Compound, Symmetry, System, Theory, Remark, Result
tetragonal ordered YPtSn₀.₅Ge₀.₅, P-4m2, -, SCAN, -, V/N 22.7 A^3/atom
rhombohedral ordered InP₀.₅As₀.₅(11-20) surface, R3m, thickness t = 8.6 Å, PBE+D3(BJ), -, electron affinity 4.08 eV
trigonal Zn₂CdMg₃Se₆, P3m1, -, r²SCAN, -, cell length a 4.155 Å; c 20.44 Å
trigonal CGeSi₆, P3m1, -, PBE, -, cell length a 3.697 Å; c 12.35 Å
tetragonal SeS(001) surface, P4/mmm, thickness t = 13.7 Å, vdW-DF2, doubtful: it includes the strain energy of another functional's geometry, surface energy per unit area 0.28 J/m²
Nb2SeS3Br4, Cm, "sheet, 1 layer", r2SCAN+D3(BJ), -, electron affinity 4.16 eV
trigonal GeSiCSn(11-20) surface, P3m1, thickness t = 5.6 Å, PBE, -, DOS within ~0.2 eV of EF 0.344 states/eV per atom
monoclinic ordered In₀.₄Ga₀.₄Al₀.₂P, Cm, "hafnium-for-indium substitution (Hf_In) (site 1 of 2), 1/6 substitution", PBE, doubtful: it includes the strain energy of another functional's geometry, energy of substitution -0.27 eV
rock-salt TaC(001) surface, Fm-3m, thickness t = 11.1 Å, PBE, -, DOS within ~0.2 eV of EF 0.329 states/eV per atom
bcc Fe, Im-3m, "(001) surface, 7.1 Å film", PBE, -, spin polarization near the Fermi level -44.98 %; largest local magnetic moment (spin contribution) 2.913 μB
rhombohedral ordered InGa₀.₅Al₀.₅O₃, R3, -, HSE06@PBE, -, calculated largest spacing between adjacent energy levels near the Fermi level 3.449 eV; calculated energy separation between the highest filled and lowest empty states 3.449 eV
trigonal ordered HgSe₀.₅Te₀.₅(11-20) surface, P3m1, thickness t = 6.9 Å, PBE, -, electron affinity 4.40 eV
hexagonal Mo₃NaSe₃, P6₃/m, "strontium-for-sodium substitution (Sr_Na), 1/4 substitution", PBE, -, cell length a 8.825 Å; c 4.509 Å; average bond length at the dopant site (12 nearest neighbors) 3.423 Å; per-atom volume change ΔV/V0 -0.470 %
VPtNi, Imm2, "(110) surface, 6.5 Å film", PBE, -, average nearest-neighbour interatomic distance 2.520 Å; film thickness measured between the outermost atomic centers 4.302 Å; minimum nearest-neighbour distance 2.485 Å
tetragonal Li₃PS₄(100) surface, I-42m, thickness t = 14.0 Å, r²SCAN, doubtful: it includes the strain energy of another functional's geometry, surface energy per unit area 0.53 J/m²
tetragonal ordered Cd₀.₅Zn₀.₅Te, P-4m2, "gallium-for-cadmium substitution (Ga_Cd), 1/8 substitution", PBE, doubtful, total magnetic moment per cell 0.500 μB; largest local magnetic moment (spin contribution) 0.101 μB